BaCd2S3 (Immm), on the lattice of BaSr2S3
functional: r2SCAN meta-GGA
remark: doubtful
mean high-frequency relative permittivity: 6.856
isotropically averaged refractive index n(λ → ∞): 2.618

HgSnCl₆ (R3̄)
functional: AM05
mean high-frequency relative permittivity: 4.608
isotropically averaged refractive index n(λ → ∞): 2.147

ordered Mg₀.₄Zn₀.₂Cd₀.₄S (Imm2)
functional: GGA-PBEsol
mean high-frequency relative permittivity: 5.282
isotropically averaged refractive index n(λ → ∞): 2.298

ScInS2 (P63/mmc)
functional: GGA-PBEsol
remark: doubtful
mean high-frequency relative permittivity: 11.66
isotropically averaged refractive index n(λ → ∞): 3.415

BaSrZnTeO₆ (F4̄3m)
functional: LDA+U
remark: doubtful
mean high-frequency relative permittivity: 4.442
isotropically averaged refractive index n(λ → ∞): 2.108

ordered BeCdS₀.₅Te₁.₅ (P4̄m2), same cell size and shape as Be₂Zn₂STe₃
functional: r2SCAN meta-GGA
mean high-frequency relative permittivity: 7.257
isotropically averaged refractive index n(λ → ∞): 2.694

SrLaLiSSe2 (Cmcm)
functional: r2SCAN meta-GGA
mean high-frequency relative permittivity: 5.439
isotropically averaged refractive index n(λ → ∞): 2.332

ordered Mg₀.₂₅Zn₀.₇₅Se (P4̄m2)
functional: r2SCAN+D3(BJ)
mean high-frequency relative permittivity: 5.774
isotropically averaged refractive index n(λ → ∞): 2.403
optical birefringence (extraordinary minus ordinary): -0.030

ScSnIO₆ (P312)
functional: GGA-PBEsol
remark: doubtful
mean high-frequency relative permittivity: 6.080
isotropically averaged refractive index n(λ → ∞): 2.466

SrCd₄Se₂S₃ (Immm)
functional: r2SCAN meta-GGA
remark: doubtful
mean high-frequency relative permittivity: 7.716
isotropically averaged refractive index n(λ → ∞): 2.778

Ca₃PBrI₂ (Pm)
functional: r2SCAN meta-GGA
mean high-frequency relative permittivity: 3.708
isotropically averaged refractive index n(λ → ∞): 1.925

CsNa2LaI6 (R3)
functional: r2SCAN meta-GGA
mean high-frequency relative permittivity: 3.229
isotropically averaged refractive index n(λ → ∞): 1.797
optical birefringence (extraordinary minus ordinary): -0.003

Ca₃AlGa₂Si₂NbO₁₄ (C2)
functional: r2SCAN+D3(BJ)
mean high-frequency relative permittivity: 3.289
isotropically averaged refractive index n(λ → ∞): 1.813

ordered Zn₀.₂₅Cd₀.₇₅Te (P3m1)
functional: r2SCAN meta-GGA
remark: doubtful
mean high-frequency relative permittivity: 7.445
isotropically averaged refractive index n(λ → ∞): 2.729

ScTlSnBr₆ (P312), -1.5% axial strain in the [11̄00] direction
functional: r2SCAN meta-GGA
mean high-frequency relative permittivity: 4.140
isotropically averaged refractive index n(λ → ∞): 2.035

MgCdAg2Sc2Te6 (P1)
functional: GGA-PBEsol
remark: doubtful
mean high-frequency relative permittivity: 8.284
isotropically averaged refractive index n(λ → ∞): 2.878